Calculated properties

LDA + Kubo-Greenwood on PBEsol geometries gives randomly placed Al atoms on Ru sites in Ru₂Al₃ (No. 139) (3.0 defects per 100 lattice sites, i.e. 8% of the Ru sublattice, static lattice, directionally averaged) (remark: not checked against measurements; over 15% unsure, as the sampled cells differ) a residual (zero-temperature) resistivity of 101 μΩ·cm and a ratio of residual resistivity ρ_0 to defect content of 34 μΩ cm per % of sites.
PBEsol + Kubo-Greenwood predicts that randomly placed Cu vacancies in CuAl (No. 12) (12.0 defects per 100 lattice sites, i.e. 24% of the Cu sublattice, static lattice, directionally averaged) (remark: not checked against measurements) has a residual (zero-temperature) resistivity of 24.8 μΩ·cm and a ratio of residual resistivity ρ_0 to defect content of 2.1 μΩ cm per % of sites.
PBEsol + Kubo-Greenwood gives randomly placed Si atoms on Hf sites in HfSi₂ (hafnium disilicide) (No. 63) (5.9 defects per 100 lattice sites, i.e. 18% of the Hf sublattice, static lattice, directionally averaged) (remark: not checked against measurements; many defects may have changed form on relaxing) a residual (zero-temperature) resistivity of 138 μΩ·cm and a ratio of residual resistivity ρ_0 to defect content of 23 μΩ cm per % of sites.
PBEsol + Kubo-Greenwood gives randomly placed Ta vacancies in TaSi2 (P6222) (5.8 per 100 lattice sites, or 17% of the Ta sites, atoms at rest, averaged over directions) (remark: not checked against measurements) a residual (zero-temperature) resistivity of 181 μΩ·cm and a ratio of residual resistivity ρ_0 to defect content of 31 μΩ cm per % of sites.
PBEsol + Kubo-Greenwood gives randomly placed Al atoms on Ta sites in Ta (elemental tantalum) (No. 229) (defect-to-lattice-site ratio 6.0:100, frozen ions, orientationally averaged) (remark: not checked against measurements) a residual (zero-temperature) resistivity of 30.4 μΩ·cm and a ratio of residual resistivity ρ_0 to defect content of 5.1 μΩ cm per % of sites.
r2SCAN + Kubo-Greenwood on PBEsol geometries predicts that randomly placed H atoms on N sites in TaN (tantalum(III) nitride) (No. 225) (2.9 defects per 100 lattice sites, i.e. 6% of the N sublattice, static lattice, directionally averaged) (remark: not checked against measurements; may be somewhat high, as the method gives the perfect crystal a resistivity too; the perfect host distorts too; part may come from the host's own distortion) has a residual (zero-temperature) resistivity of 65.8 μΩ·cm and a ratio of residual resistivity ρ_0 to defect content of 23 μΩ cm per % of sites.
r2SCAN + Kubo-Greenwood on PBEsol geometries gives antisite disorder in Al3Ti (I4/mmm) (D022 structure, long-range order parameter 0.50, where 1 is ordered and 0 random, atoms at rest, averaged over directions) (remark: not checked against measurements; a cell changed shape, which a film might not allow) a residual (zero-temperature) resistivity of 146 μΩ·cm.
PBEsol + Kubo-Greenwood predicts that randomly placed interstitial O atoms in NiAl (nickel monoaluminide) (No. 221) (defect-to-lattice-site ratio 6.1:100, frozen ions, orientationally averaged) (remark: not checked against measurements; not fully relaxed) has a residual (zero-temperature) resistivity of 66.7 μΩ·cm and a ratio of residual resistivity ρ_0 to defect content of 11 μΩ cm per % of sites.
PBEsol + Kubo-Greenwood gives randomly placed P atoms on Ti sites in Ti (titanium) (No. 194) (defect-to-lattice-site ratio 12.0:100, frozen ions, orientationally averaged) (remark: not checked against measurements; the lattice partly rebuilt itself on relaxing; a cell changed shape, which a film might not allow) a residual (zero-temperature) resistivity of 163 μΩ·cm and a ratio of residual resistivity ρ_0 to defect content of 14 μΩ cm per % of sites.
LDA + Kubo-Greenwood on PBEsol geometries predicts that randomly placed H atoms on N sites in HfN (hafnium(III) nitride) (No. 225) (12.0 defects per 100 lattice sites, i.e. 24% of the N sublattice, static lattice, directionally averaged) (remark: not checked against measurements) has a residual (zero-temperature) resistivity of 150 μΩ·cm and a ratio of residual resistivity ρ_0 to defect content of 12 μΩ cm per % of sites.
LDA + Kubo-Greenwood on PBEsol geometries predicts that randomly placed Ru vacancies in RuAl (Pm-3m) (11.8 per 100 lattice sites, or 24% of the Ru sites, atoms at rest, averaged over directions) (remark: not checked against measurements) has a residual (zero-temperature) resistivity of 74.5 μΩ·cm and a ratio of residual resistivity ρ_0 to defect content of 6.3 μΩ cm per % of sites.
LDA + Kubo-Greenwood on PBEsol geometries predicts that randomly placed interstitial O atoms in TiSi (titanium monosilicide) (No. 62) (defect-to-lattice-site ratio 6.2:100, frozen ions, orientationally averaged) (remark: not checked against measurements; may be somewhat high, as the method gives the perfect crystal a resistivity too; the host has few or slow carriers, so it may be off severalfold) has a residual (zero-temperature) resistivity of 163 μΩ·cm and a ratio of residual resistivity ρ_0 to defect content of 26 μΩ cm per % of sites.
r2SCAN + Kubo-Greenwood on PBEsol geometries predicts that randomly placed Pd vacancies in Pd₂Si (dipalladium silicide) (No. 189) (12.2 defects per 100 lattice sites, i.e. 18% of the Pd sublattice, static lattice, directionally averaged) (remark: not checked against measurements; part may come from the host's own distortion; a cell changed shape, which a film might not allow) has a residual (zero-temperature) resistivity of 57.2 μΩ·cm and a ratio of residual resistivity ρ_0 to defect content of 4.7 μΩ cm per % of sites.
PBEsol + Kubo-Greenwood predicts that randomly placed Si vacancies in MoSi₂ (moly disilicide) (No. 139) (3.2 defects per 100 lattice sites, i.e. 5% of the Si sublattice, static lattice, directionally averaged) (remark: not checked against measurements; the host has few or slow carriers, so it may be off severalfold) has a residual (zero-temperature) resistivity of 140 μΩ·cm and a ratio of residual resistivity ρ_0 to defect content of 44 μΩ cm per % of sites.
r2SCAN + Kubo-Greenwood on PBEsol geometries predicts that randomly placed Cl atoms on Rh sites in RhAl (rhodium aluminide) (No. 221) (2.8 defects per 100 lattice sites, i.e. 6% of the Rh sublattice, static lattice, directionally averaged) (remark: not checked against measurements; many defects may have changed form on relaxing) has a residual (zero-temperature) resistivity of 146 μΩ·cm and a ratio of residual resistivity ρ_0 to defect content of 52 μΩ cm per % of sites.
r2SCAN + Kubo-Greenwood on PBEsol geometries predicts that randomly placed Si vacancies in Ni₂Si (dinickel silicide) (No. 62) (3.1 defects per 100 lattice sites, i.e. 9% of the Si sublattice, static lattice, directionally averaged) (remark: not checked against measurements; the extrapolation to zero broadening is over 20% unsure) has a residual (zero-temperature) resistivity of 61.4 μΩ·cm and a ratio of residual resistivity ρ_0 to defect content of 20 μΩ cm per % of sites.
PBEsol + Kubo-Greenwood gives randomly placed Ir vacancies in IrAl (No. 221) (2.8 defects per 100 lattice sites, i.e. 6% of the Ir sublattice, static lattice, directionally averaged) (remark: not checked against measurements; over 15% unsure, as the sampled cells differ; the extrapolation to zero broadening is over 20% unsure; spin-orbit coupling, which is left out, would probably raise it) a residual (zero-temperature) resistivity of 24.2 μΩ·cm and a ratio of residual resistivity ρ_0 to defect content of 8.6 μΩ cm per % of sites.
LDA + Kubo-Greenwood on PBEsol geometries predicts that randomly placed P atoms on Si sites in CoSi₂ (cobalt disilicide) (No. 225) (5.8 defects per 100 lattice sites, i.e. 9% of the Si sublattice, static lattice, directionally averaged) (remark: not checked against measurements; the extrapolation to zero broadening is over 20% unsure) has a residual (zero-temperature) resistivity of 4.4 μΩ·cm and a ratio of residual resistivity ρ_0 to defect content of 0.76 μΩ cm per % of sites.
r2SCAN + Kubo-Greenwood on PBEsol geometries gives randomly placed Zr vacancies in ZrSi₂ (zirconium disilicide) (No. 63) (5.9 defects per 100 lattice sites, i.e. 18% of the Zr sublattice, static lattice, directionally averaged) (remark: not checked against measurements) a residual (zero-temperature) resistivity of 142 μΩ·cm and a ratio of residual resistivity ρ_0 to defect content of 24 μΩ cm per % of sites.
PBEsol + Kubo-Greenwood predicts that randomly placed interstitial H atoms in Ir (iridium) (No. 225) (defect-to-lattice-site ratio 12.0:100, frozen ions, orientationally averaged) (remark: not checked against measurements; spin-orbit coupling, which is left out, would probably raise it) has a residual (zero-temperature) resistivity of 2.7 μΩ·cm and a ratio of residual resistivity ρ_0 to defect content of 0.22 μΩ cm per % of sites.
r2SCAN + Kubo-Greenwood on PBEsol geometries predicts that randomly placed Al atoms on W sites in W (Im-3m) (3.0 per 100 lattice sites, atoms at rest, averaged over directions) (remark: not checked against measurements; spin-orbit coupling, which is left out, would probably raise it) has a residual (zero-temperature) resistivity of 24.4 μΩ·cm and a ratio of residual resistivity ρ_0 to defect content of 8.1 μΩ cm per % of sites.
LDA + Kubo-Greenwood on PBEsol geometries gives antisite disorder in Al3Zr (I4/mmm) (D023 structure, long-range order parameter 0.74, where 1 is ordered and 0 random, atoms at rest, averaged over directions) (remark: not checked against measurements) a residual (zero-temperature) resistivity of 147 μΩ·cm.
r2SCAN + Kubo-Greenwood on PBEsol geometries gives randomly placed Cu atoms on Al sites in CuAl2 (I4/mcm) (6.2 per 100 lattice sites, or 9% of the Al sites, atoms at rest, averaged over directions) (remark: not checked against measurements) a residual (zero-temperature) resistivity of 12.0 μΩ·cm and a ratio of residual resistivity ρ_0 to defect content of 1.9 μΩ cm per % of sites.
r2SCAN + Kubo-Greenwood on PBEsol geometries gives amorphous solid Ir₆₅Al₃₅ (melt-quench model, fixed atomic positions) (remark: this method missed its lab check on glasses; a learned potential made the glass) a residual electrical resistivity ρ_res of 176 μΩ·cm.